Formula; Space group; Theory; Remark; Result; experimental value
Fm-3m CaF2(111) on Fm-3m NaCl(100); -; r²SCAN+rVV10 with HSE06 band edges; -; "ΔE_v (film relative to the substrate) -2.44 eV; ΔE_c (film relative to the substrate) 0.366 eV"; -
Sc3Si5 on ZnTe(110); -; r²SCAN; -; interfacial energy σ 0.384 J m-2; -
P6/mmm BaAg5 (11-21)/P63mc aluminum nitride (11-20) junction; -; r²SCAN+rVV10; -; "shortest interfacial contact distance 2.28 Å; interface dipole potential step ΔV -0.530 eV"; -
orthorhombic In3Zr4SnTe4; Pmmm; r²SCAN; -; formation enthalpy -0.7 eV atom⁻¹; -
CaW on amorphous Al2O3; -; r²SCAN; "a learned potential made the glass; this method failed a lab check: effective work function on HfO₂"; EWF 3.33 eV; -
Fm-3m rubidium fluoride (100)/P-421m barium tritelluride (001) junction; -; r²SCAN+rVV10; -; "separation work 0.157 J m-2; shortest interfacial contact distance 3.16 Å; interface dipole potential step ΔV -0.443 eV"; -
P-3m1 discandium carbide (0001)/P63/mmc beryllium (0001) junction; -; r²SCAN+rVV10; -; "separation work 3.44 J m-2; shortest interfacial contact distance 2.63 Å; work function of the film minus that of the substrate -1.35 eV"; -
Pm-3m CsPbF3(110) on Pnma Sb2Se3(100); -; r²SCAN+rVV10; -; "separation work 0.255 J m-2; shortest interfacial contact distance 2.48 Å; interface dipole potential step ΔV -0.0971 eV"; -
Im-3m sodium (100)/Fm-3m sodium chloride (100) junction; -; r²SCAN+rVV10; -; "shortest interfacial contact distance 2.87 Å; interface dipole potential step ΔV 0.523 eV"; -
hexagonal TaB; P63/mmc; r²SCAN; -; formation enthalpy -0.7 eV atom⁻¹; -
nickel (001) deposited on indium oxide (0001) (corundum type); -; r²SCAN+rVV10; -; interfacial separation 1.78 Å; -
I41/amd dimolybdenum nitride (001)/Pnma strontium zirconate (010) junction; -; r²SCAN+rVV10; this method failed a lab check: work of separation; separation work 2.56 J m-2; -
Fm-3m erbium arsenide (100)/Pm-3m strontium titanate (100) junction; -; r²SCAN+rVV10; this method failed a lab check: work of separation; separation work 1.90 J m-2; -
tetragonal Fe5Co4Al; P4/mmm; r²SCAN; -; formation enthalpy -0.2 eV atom⁻¹; -
F-43m ScNiBi (110) with an Ibam silicon diselenide (010) overlayer; -; r²SCAN+rVV10 with HSE06 band edges; -; "ΔE_v (film relative to the substrate) -1.59 eV; ΔE_c (film relative to the substrate) 0.866 eV"; -
Fm-3m sodium chloride (100)/Cmcm thallium iodide (111) junction; -; r²SCAN+rVV10; -; "separation work 0.208 J m-2; shortest interfacial contact distance 3.30 Å; interface dipole potential step ΔV -0.0974 eV"; -
Fm-3m aluminum (100) on a Pnma strontium hafnate (010) substrate; -; r²SCAN+rVV10 with HSE06 band edges; this method failed a lab check: a barrier's change between two metals on one substrate; "Φ_Bn 1.42 eV; Φ_Bp 4.32 eV"; -
Pm-3m BaNbO3 (110)/R-3c gallium fluoride (10-14) junction; -; r²SCAN+rVV10; this method failed a lab check: work of separation; separation work 2.13 J m-2; -
Fm-3m lithium iodide (100)/Cmc21 Ag2GeS3 (100) junction; -; r²SCAN+rVV10; -; "separation work 0.226 J m-2; shortest interfacial contact distance 2.62 Å; interface dipole potential step ΔV -0.338 eV"; -
R-3m Bi3Se4 (0001) on a Fm-3m barium fluoride (111) substrate, lattice match 2; -; r²SCAN+rVV10 with HSE06 band edges; this method failed a lab check: a barrier's change between two metals on one substrate; "Φ_Bn 4.69 eV; Φ_Bp 4.14 eV"; -
Fm-3m titanium nitride (100)/Fm-3m calcium selenide (100) junction, lattice match 2; -; r²SCAN+rVV10; this method failed a lab check: work of separation; separation work 0.586 J m-2; -
I4/mmm Rb2CaH4 (001) with a Pm-3m potassium magnesium fluoride (100) overlayer; -; r²SCAN+rVV10 with HSE06 band edges; -; "ΔE_v (film relative to the substrate) -3.89 eV; ΔE_c (film relative to the substrate) 1.48 eV"; -
Fm-3m barium fluoride (110)/I-42d copper gallium diselenide (101) junction, lattice match 2; -; r²SCAN+rVV10; -; "separation work 0.503 J m-2; shortest interfacial contact distance 1.85 Å; interface dipole potential step ΔV -2.05 eV"; -
pyrochlore WO3; -; r²SCAN; -; "ρ_calc 5.73 g/cm³; energy relative to the most stable decomposition products 50 meV atom⁻¹; crystal binding energy relative to isolated atoms 6.39 eV atom⁻¹"; WO3 (P21/c): density 7.16 g/cm³ (crystalline, approximate), cohesive energy 2439.8 kJ/mol (atomisation enthalpy at 298 K)